Simulation summary

We ran r²SCAN+rVV10 on C9H13NO10 (space group P-1) and found that its mh* at 5° from [1−10] is 42 m0.
When AsSF (space group P21/m) is calculated with r²SCAN+rVV10, the hole effective mass at 20° from the normal to the ab plane is 0.65 m0, the effective mass of holes in the b direction is 2.1 m0 and the mh* (20° from a) is 7.9 m0.
When Y2CSe (space group P63/mmc) is calculated with r2SCAN, the ab-plane hole mass is 0.44 m0 and the effective hole mass along the crystallographic c axis is 0.40 m0.
When Ba4SbPO (space group I4mm) is calculated with r²SCAN+rVV10, the ab-plane hole mass is 0.29 m0 and the effective hole mass along the crystallographic c axis is 1.4 m0.
We ran r2SCAN on LuAgSe2 (space group P212121) and found that its effective mass of holes in the b direction is 0.45 m0, its effective hole mass along the crystallographic c axis is 0.63 m0 and its m*h,a is 0.97 m0.
When BaMoO4 (barium molybdate) (space group P21/m) is calculated with r2SCAN, the m*h,a is 1.5 m0, the out-of-plane hole effective mass (⊥ ab) is 8.6 m0 and the effective mass of holes in the b direction is 31 m0.
We ran r2SCAN on Cs3Ag(PO4)2 (space group C2/m) and found that its effective hole mass along a direction tilted 9° from the c axis is 5.2 m0, its effective mass of holes in the b direction is 5.2 m0 and its valence-band hole effective mass at an angle of 9° to the reciprocal axis a* is 30 m0.
We ran r2SCAN on BiRhO3 (space group C2/m) and found that its effective hole mass along a direction tilted 2° from the c axis is 0.63 m0, its effective mass of holes in the b direction is 1.2 m0 and its valence-band hole effective mass at an angle of 2° to the reciprocal axis a* is 13 m0.
We ran r²SCAN+U+rVV10 on Tl2Mn3Cl8 (space group C2/m) and found that its hole effective mass at 8° from the normal to the ab plane is 3.3 m0, its mh* (8° from a) is 5.5 m0 and its effective mass of holes in the b direction is 12 m0.
When CsTe4 (space group P21/c) is calculated with r²SCAN+rVV10, the effective mass of holes in the b direction is 0.16 m0, the mh* at 2° from [101] is 0.34 m0 and the mh* (24° from a) is 2.6 m0.
We ran r2SCAN on Na3InCr2Se6 (space group C2/m) and found that its effective mass of holes in the b direction is 1.0 m0, its mh* (6° from a) is 1.2 m0 and its hole effective mass at 6° from the normal to the ab plane is 4.0 m0.
When K3Fe(PO4)2 (space group P-3m1) is calculated with r²SCAN+U, the ab-plane hole mass is 4.5 m0 and the effective hole mass along the crystallographic c axis is 2.6 m0.
We ran r²SCAN+rVV10 on K3HoAc2Se6 (space group C2/m) and found that its m*h,a is 0.92 m0, its effective mass of holes in the b direction is 0.93 m0 and its out-of-plane hole effective mass (⊥ ab) is 3.0 m0.
We ran r2SCAN on AgCuZrSe3 (space group P21/m) and found that its effective mass of holes in the b direction is 0.22 m0, its effective hole mass along a direction tilted 4° from the c axis is 0.60 m0 and its valence-band hole effective mass at an angle of 4° to the reciprocal axis a* is 4.7 m0.
We ran r²SCAN+rVV10 on C6H9Br2IN2 (space group P-1) and found that its effective mass of holes at 7° to the b-axis is 3.7 m0, its mh* (10° from a) is 7.3 m0 and its hole effective mass at 9° from the normal to the ab plane is 28 m0.
When CaCuP4O12 (space group C2/c) is calculated with r2SCAN, the effective hole mass along the crystallographic c axis is 45 m0.
We ran r²SCAN+rVV10 on VTc2O9 (space group Cmc21) and found that its m*h,a is 6.9 m0.
We ran r²SCAN+rVV10 on Bi2MgSe4 (space group R-3m) and found that its ab-plane hole mass is 0.61 m0 and its effective hole mass along the crystallographic c axis is 0.44 m0.
When minyulite (KAl2(PO4)2(OH)·4H2O) is calculated with r²SCAN+rVV10, the effective hole mass along the crystallographic c axis is 17 m0, the m*h,a is 18 m0 and the effective mass of holes in the b direction is 19 m0.
We ran r²SCAN+rVV10 on K3La2HoTe6 (space group C2/m) and found that its m*h,a is 0.52 m0, its effective mass of holes in the b direction is 0.52 m0 and its out-of-plane hole effective mass (⊥ ab) is 2.4 m0.
We ran r²SCAN+rVV10 on TlAuH2F8 (space group P-1) and found that its mh* (9° from a) is 0.81 m0 and its effective mass of holes at 7° to the b-axis is 4.1 m0.
We ran r²SCAN+rVV10 on AlAsSe4 (space group C2/c) and found that its effective mass of holes in the b direction is 2.2 m0, its mh* (18° from a) is 2.3 m0 and its hole effective mass at 18° from the normal to the ab plane is 3.4 m0.
When Li6AtBr5 (space group C2/m) is calculated with r2SCAN, the mh* at 2° from [101] is 0.43 m0, the mh* along [10−1] is 2.4 m0 and the effective mass of holes in the b direction is 5.1 m0.
We ran r²SCAN+rVV10 on C15H11NO2 (space group P21) and found that its effective mass of holes in the b direction is 8.8 m0 and its m*h,a is 32 m0.
When CaMoON2 (space group P1) is calculated with r2SCAN, the mh* (8° from a) is 0.99 m0, the mh* at 9° from [1−1−1] is 1.7 m0 and the effective mass of holes at 30° to the ac-plane normal is 9.5 m0.
When C14H14N4O6 (space group P-1) is calculated with r²SCAN+rVV10, the mh* at 5° from [1−10] is 6.8 m0.
When CdSiAsP (space group Cc) is calculated with r2SCAN, the valence-band hole effective mass at an angle of 20° to the reciprocal axis a* is 0.17 m0, the effective mass of holes in the b direction is 0.53 m0 and the effective hole mass along a direction tilted 20° from the c axis is 0.75 m0.
When YSi3N5 (space group P212121) is calculated with r2SCAN, the effective hole mass along the crystallographic c axis is 2.8 m0, the effective mass of holes in the b direction is 5.2 m0 and the m*h,a is 16 m0.
We ran r²SCAN+U on CoTe6O13 (space group P-1) and found that its mh* at 10° from [10−1] is 11 m0 and its mh* at 12° from [110] is 38 m0.
We ran r2SCAN on Cd2GaSbO6 (space group R3) and found that its ab-plane hole mass is 2.0 m0 and its effective hole mass along the crystallographic c axis is 2.8 m0.
When Ac2ZnRhO6 (space group P21/c) is calculated with r2SCAN, the hole effective mass at 9° from the normal to the ab plane is 4.1 m0, the effective mass of holes in the b direction is 8.1 m0 and the mh* (9° from a) is 13 m0.
When Rb3CaZn2F9 (space group P-3m1) is calculated with r2SCAN, the ab-plane hole mass is 3.4 m0 and the effective hole mass along the crystallographic c axis is 4.2 m0.